DFT results

| compound | system | method | remark | segregation energy from a substitutional site in bulk CuAl2 (negative if bound) (most stable site) [eV] |
|---|---|---|---|---|
| Zn substituting for Al at the (112)[1-10] symmetric tilt grain boundary in θ-CuAl2 | one solute atom per 0.83 nm² | DFT-PBEsol | not checked against measurements | -0.32 |